Simulation summary

We ran HSE06 on the $\mathrm{Mg_{Ti}}$-$\mathrm{Mg_{Ti}}$ associate in rutile TiO$_2$ (P4$_2$/mnm) (charge -1, spin 1/2, about C1 symmetry, nucleus: O with 3 Ti at 1.91 to 2.05 Å, 2.94 Å from the atom with the most spin) (remark: this charge is never the stable one) and found that its N$_p$↑ − N$_p$↓ in the atom's PAW sphere is 0.021 electrons. When the gas-phase dissociative electron attachment e⁻ + TeMe(OSiMe3) → TeMe⁻ + OSiMe3 is calculated with B2GP-PLYP-D3(BJ)//ωB97X-D3(BJ) (remark: not checked against measurements), the thermochemical onset at 0 K is 1.24 eV. When an O atom (bonded to 1 Al at 1.79 Å, 2 Zn at 1.93 to 1.97 Å and 1 Mg at 2.17 Å; bonded to the added Mg; 0.5 Å into the amorphous InGaZn4O7 from the interface) at Mg on Zn's site with added H (charge +1; 2.2 Å into the amorphous InGaZn4O7 from the interface) in a stack of amorphous InGaZn$_4$O$_7$ capped with amorphous Al$_2$O$_3$ is calculated with HSE06 ΔSCF (remark: atoms' shifts narrowly missed their lab check; one small model of the interface), the change in the same atom's O 1s binding energy on introducing the defect is 0.47 eV. We ran r2SCAN on Bi migration by the vacancy mechanism in MoSi2 (I4/mmm) (on Si's site, paired with a vacancy of Si) and found that its Bader charge of Bi in the lowest-energy configuration is -0.03 e, its Bi magnetic moment in the lowest-energy configuration is 0 μ_B, its relaxation volume in the lowest-energy state is 9.9 Å^3, its shortest Bi-Mo distance in the lowest-energy state is 2.67 Å and its shortest Bi-Si distance in the lowest-energy state is 2.82 Å. When Fe (Im-3m) (in tension along [110], other stresses relaxed) is calculated with PBEsol (remark: not checked against measurements; functionals differ widely for this metal; in PBEsol an instability sets in before the peak), the nominal tensile strain at the stress maximum is 32.5 %. We ran r2SCAN ΔSCF on the $\mathrm{In_{Cd}}$-$\mathrm{V_{Cd}}$ associate in sphalerite-type CdTe (charge -1, atom: In with 4 Te at 2.77 to 2.85 Å, part of the defect) (remark: such values missed their lab check, which had only other elements) and found that its In 3d binding energy minus that of indium substituting for cadmium in charge state +1 is -0.60 eV, its In 3d BE shift due to initial-state effects, relative to the In-on-Cd defect at q = +1 is -0.60 eV and its final-state component of the In 3d CLS (vs. In_Cd with q = +1) is 0.00 eV. When $\mathrm{Ag_{Li}}$ in ferroelectric LiNbO$_3$ is calculated with DD-RSH-CAM (remark: a less sure level; less sure for a partly filled d or f shell; a charge may not be stable), the (2+/+) level relative to the valence band maximum is 2.08 eV, the (2+/+) level's depth below the conduction band minimum is 4.11 eV, the (+/0) level relative to the valence band maximum is 2.30 eV and the (+/0) level's depth below the conduction band minimum is 3.90 eV. When IrAl thermal ALD on Al/Ir-terminated IrAl(110) using Ir(CH$_2$CHCH$_2$)(CO)$_3$ followed by AlH$_3$(N(CH$_3$)$_3$) (doses: 10 Pa for 2 s then 100 Pa for 10 s, with 5 s purges) is calculated with a mean-field microkinetic model on rev-vdW-DF2 (worse than guessing on published processes) (remark: this model missed its lab check; growth from the precursor alone may be false; the model has no sink for the precursor's carbon, so any that stays limits growth; by-products leave only because the model's crowding weakens their binding; the cycles deposit an excess of the co-reactant's metal, with solid C favoured; the co-reactant alone keeps depositing its own metal), the net Ir GPC at 200 °C is 0.15 atoms/nm². We ran ωB97M-V//ωB97X-D3(BJ) on the product complex of the gas-phase protolysis Hf(N(CH3)2)4 + CH3OH → Hf(N(CH3)2)3(CH3O) + HN(CH3)2 (singlet) (remark: not checked against measurements) and found that its relative enthalpy ΔH at 298 K (isolated reactants taken as zero) is -141.4 kJ/mol. We ran binary-encounter-Bethe (BEB) theory on G0W0 levels//ωB97X-D3(BJ) on gaseous RuEt(CO)2 (name: dicarbonyl(ethyl)ruthenium) (remark: not checked against measurements) and found that its total electron impact ionisation cross-section at 70 eV is 18.8 Å², its total electron impact ionisation cross-section at 100 eV is 18.6 Å², its total electron impact ionisation cross-section at 200 eV is 15.2 Å², its total electron impact ionisation cross-section at 500 eV is 9.13 Å² and its total electron impact ionisation cross-section at 1000 eV is 5.59 Å². We ran optB88-vdW//rev-vdW-DF2 on the reaction Zr(CH3O)(CH3)* → Zr(CH3)* + CH3O* on Si-terminated ZrSi2(021) (axes c < a < b) (remark: the same calculation in rev-vdW-DF2 missed its lab check; the barrier may be too low, as DFT didn't follow the whole path) and found that its activation energy (E$_a$) relative to the adsorbed reactant state is 0.93 eV. When $\mathrm{Ni_{i}}$ in orthorhombic Sb$_2$Se$_3$ (with the pure elements as reservoirs) is calculated with HSE06 (remark: a lower state may be missing; a hybrid suits this metal reservoir poorly; not checked against measurements), the formation energy ΔE$_f$ with the Fermi level at the center of the bandgap is -0.04 eV, the defect charge state q (E$_F$ at midgap) is 1 e, the defect formation energy ΔH$_D$,q (q = +3, E$_F$ = E$_V$) is -0.96 eV, the defect formation energy ΔH$_D$,q (q = +1, E$_F$ = E$_V$) is -0.76 eV and the defect formation energy ΔH$_D$,q (q = 0, E$_F$ = E$_V$) is 0.50 eV. When the reaction Al(acac)(CH3)* → Al(acac)* + CH3* on Al-terminated Ni2Al3(10-11) (acac: acetylacetonate) is calculated with RPBE//rev-vdW-DF2 (remark: only an estimate, as no saddle converged), the activation energy (E$_a$) relative to the adsorbed reactant state is 1.19 eV. When Si at the Σ9 (114)[1-10] symmetric tilt grain boundary in bcc W (1.17 solute atoms per nm²) is calculated with PBEsol (remark: the same calculation in r2SCAN missed its lab check), the most negative segregation energy among the sites, from the most stable site in bulk W (negative = attractive) is -1.56 eV. We ran optB88-vdW//rev-vdW-DF2 on an overlayer of C$_2$H$_5$ on Al-terminated NiAl(100) (1.0 nm² cell) (remark: not checked against measurements; a forced packing, past saturation) and found that its average formation energy per adsorbate at a coverage of 10.0 nm⁻², relative to gas-phase CH$_4$ and H$_2$ is 1.36 eV and its average formation energy per adsorbate at a coverage of 12.1 nm⁻², relative to gas-phase CH$_4$ and H$_2$ is 2.31 eV. We ran LAK on r2SCAN geometries on an H atom (neighbours Ga at 1.70 Å (which has 3 O), Zn at 1.72 Å (3 O); nearest O at 2.73 and 2.73 Å) at an O vacancy holding one H (charge +1; as H on metal; the missing O was bonded to 1 Ga and 2 Zn; nearest metals Zn at 1.8 Å, Ga at 1.8 Å, Ga at 2.8 Å, Zn at 2.9 Å and Zn at 3.4 Å) in amorphous indium gallium zinc oxide with an atomic ratio of In:Ga:Zn = 1:3:6 (remark: such values missed their lab check, which had only other elements; a learned potential made the glass) and found that its NQCC C_Q for ²H is 0.084 MHz and its asymmetry parameter of the nuclear quadrupole interaction is 0.08. We ran LAK on r2SCAN geometries on a Zn atom (bonded to 5 O; to 4 O without the defect; 2.50 Å from the defect) at interstitial H (charge -1; as a hydroxyl; nearest metals Ga at 2.2 Å, Zn at 2.5 Å, Ga at 2.5 Å, Ga at 2.7 Å and Ga at 3.1 Å) in amorphous Ga-Zn oxide (Ga:Zn = 5:1) (remark: such values missed their lab check; a learned potential made the glass; metals trap two of the electrons; includes a lasting rearrangement of the glass) and found that its nuclear quadrupole coupling constant C_Q of ⁶⁷Zn is 22.5 MHz. We ran rev-vdW-DF2 on adsorbed Zn(C$_2$H$_5$)$_2$ on Ru(0001) bearing 1.3 preadsorbed 1,1,1,5,5,5-hexafluoroacetylacetonate (hfac) groups per nm² (1.59 nm² cell, hfac: hexafluoroacetylacetonate) (remark: an adsorbed state may be short-lived; it may split as it lands) and found that its largest Zn-C bond length inside the adsorbate is 1.96 Å and its adsorbate C–C bond length is 1.53 Å. We ran HSE06 (relaxed in HSE06) on interstitial H in non-crystalline In-Ti oxide of metal ratio In:Ti = 5:1 (remark: a learned potential made the glass; probably too shallow; leaves out levels buried in the valence band) and found that its SD over sites of the filled KS level of H, q = -1 is 0.17 eV. We ran PBEsol + defect scattering theory on the rearranged defect that replaces one Cu with Cl in intermetallic Cu$_2$Al$_3$ (P-3m1) (remark: not checked against measurements; less reliable, as a host atom has left its site) and found that its orientationally averaged specific residual resistivity (dilute limit) is 31.3 μΩ cm per at.%. We ran HISS on (V_O + H) near the interface of amorphous SiO$_2$ with overlying monoclinic HfO$_2$(001) (2.5 Å into the monoclinic HfO2 from interface 1) (remark: one site in one model; shallow levels aren't counted; the passivant doesn't stay bonded at the defect; a nearby site is lower; a lower state of another sort isn't counted; includes a wider rearrangement of the stack; its depth differs with its charge) and found that its q$_{stable}$ at E$_F$ = E$_{VBM}$ of monoclinic HfO$_2$ is 3 e and its stable charge with the Fermi level at the CBM of monoclinic HfO$_2$ is -1 e. We ran r2SCAN-D4//ωB97X-D3(BJ) on the initial complex formed between W(CH$_3$O)$_2$Cl$_3$ and CH$_3$OH in the gas phase before protolytic cleavage to W(CH$_3$O)$_3$Cl$_2$ and HCl (doublet) (remark: not checked against measurements; strong spin-orbit coupling is left out) and found that its relative enthalpy ΔH at 298 K (isolated reactants taken as zero) is -93.6 kJ/mol. We ran r2SCAN with a full core hole on an O atom (neighbours Ga at 1.88 Å (which has 4 O), In at 2.08 Å (4 O), In at 2.13 Å (4 O); 2.35 Å from the defect) at an O vacancy (charge 0; the missing O was bonded to 3 In and 1 Ga; nearest metals In at 1.6 Å, In at 2.0 Å, Ga at 2.4 Å, In at 2.4 Å and In at 3.7 Å) in In-Ga-O in the amorphous phase (In:Ga at. ratio 1:1) (remark: such values missed their lab check; a learned potential made the glass) and found that its shift in the O K-edge absorption threshold with respect to the same atom without the defect is -0.16 eV and its defect-induced shift of the same atom's O K-edge absorption centroid is -0.21 eV. When $\mathrm{V_{P}}$ in zinc-blende GaP (F-43m) (net spin 1 μB at charge +2 and 0 μB at charge +1) is calculated with HSE06 + one-dimensional multiphonon theory (remark: one charge is never the lowest (negative U); such values missed their lab check badly, and real capture can be far faster), the hole-capture cross section of the +1 charge state at 300 K, direct multiphonon process is 1.7e-19 cm², the hole-capture cross section of the +1 charge state at 150 K, direct multiphonon process is 5.6e-22 cm², the hole-capture cross section of the +1 charge state at 450 K, direct multiphonon process is 1.2e-18 cm², the direct multiphonon rate coefficient for hole capture at T = 300 K into the defect with initial charge q = +1 is 2.5e-12 cm³/s and the activation energy of the hole capture cross section near 300 K for charge state +1 is 0.15 eV. When a free-standing (101) slab, 0.75 nm thick, of W$_2$N (tungsten nitride) (I4$_1$/amd) (12 atomic layers, both faces W-terminated and cut 0.94 Å above the next N/W layer) is calculated with r2SCAN (remark: magnetic here, unlike the bulk, perhaps spuriously; functionals differ widely on its moments; another spin state competes), the highest atom-resolved magnetic moment is 0.40 μ_B, the minimum atomic magnetic moment m$_{min}$ (negative when opposite to the largest moment) is -0.09 μ_B and the net magnetic moment per 12-atom cell (sum of atomic moments) is 0.70 μ_B. When the aqueous Zr(OH)$_3$-OZr(OH)$_3$ + HF reaction (Zr–O cleavage, ZrO$_2$ cluster model) (2 further explicit waters, etchant at 1 mol/L, a path on which the metal first binds the new group) is calculated with r2SCAN-D4/SMD//B3LYP-D4 (remark: this method missed its lab check; the change with temperature is unreliable; the metal has fewer neighbors than in many solids, so may react far more easily than its film; the metal may hold too few waters; ωB97M-V's barriers on metals are below measured ones; forms with a further bridge, which can be much lower, were left out), the log10 of the Eyring rate constant per bond (s⁻¹) at 80 °C and 1 M etchant is 5.4. We ran r2SCAN + harmonic transition-state theory on $\mathrm{Cl_{i}}$ migration in Ti$_5$Si$_3$ (titanium silicide) (P6$_3$/mcm) (in the slowest direction, within the (001) plane) (remark: not checked against measurements; one saddle of the network is mostly a move of host atoms, with an assumed prefactor) and found that its log₁₀[D(100 °C)/(m² s⁻¹)] is -94.7, its log₁₀[D(400 °C)/(m² s⁻¹)] is -54.7, its log₁₀[D(800 °C)/(m² s⁻¹)] is -36.2, its activation energy for diffusion from the Arrhenius slope at 400 °C is 6.64 eV and its log10 of the diffusion pre-exponential factor D$_0$ (m²/s) at 400 °C is -5.0. We ran r2SCAN+rVV10 on a SnS$_2$ monolayer on a polar CuBiP$_2$S$_6$ monolayer (√3×√3 on 1×1 cells, rotated by 30°, the polar layer strained to fit, the polar layer's dipole away from SnS2, which lies on its side without the Cu) (remark: not checked against measurements) and found that its interlayer BE is 14.78 meV/Å^2, its interlayer gap Δz between the interfacial atomic planes is 3.130 Å, its voltage of the top-side vacuum with respect to the bottom-side vacuum is -0.338 V and its areal density of electrons transferred from the polar layer to SnS$_2$ is 2.02 ×10¹² cm⁻². We ran HSE06 on the $\mathrm{N_{C}}$-$\mathrm{Si_{C}}$ associate in 4H-SiC (4H polytype, charge 0, spin 1/2, on the hexagonal site of C and the quasi-cubic site of C, about Cs symmetry, nucleus: Si with 4 Si at 2.15 to 2.19 Å, part of the defect, 2.17 Å from the atom with the most spin) (remark: this charge is never the stable one) and found that its spin density integrated over the atom's Voronoi cell is 0.009 electrons, its s-orbital spin population in the atom's PAW sphere is 0.003 electrons and its integrated d spin density inside the atomic PAW sphere is 0.001 electrons. We ran r2SCAN on a free-standing 2.95 nm thick (001) film of NbAs (I41md) (20 atomic layers, unlike faces with the top one Nb-terminated, with 8.3 O atoms/nm² adsorbed in an ordered layer on the top face, 300 K, current along the more conductive in-plane <100> axis) (remark: not checked against measurements) and found that its ballistic-limit G/W (chemical potential shift Δμ = -0.2 eV) is 9.46 G₀/nm, its ballistic-limit G/W (chemical potential shift Δμ = -0.1 eV) is 7.75 G₀/nm, its ballistic-limit G/W (chemical potential shift Δμ = +0.1 eV) is 6.26 G₀/nm and its ballistic-limit G/W (chemical potential shift Δμ = +0.2 eV) is 7.44 G₀/nm. When the elementary step cyclo[CCH(O)CH$_2$CH$_2$CHCHCH$_2$CH$_2$]* + O* -> cyclo[CCH(O)CH$_2$CH$_2$CCHCH$_2$CH$_2$]* + OH* on the Rh(100) surface is calculated with r2SCAN+rVV10//rev-vdW-DF2 (remark: the same calculation in rev-vdW-DF2 missed its lab check), the transition-state energy relative to the separately adsorbed reactants is 1.18 eV. When the gas-phase ion-pair formation e⁻ + CrCpF → CrCp⁺ + F⁻ + e⁻ is calculated with r2SCAN-D4//ωB97X-D3(BJ) (remark: not checked against measurements), the thermochemical onset at 0 K is 8.72 eV.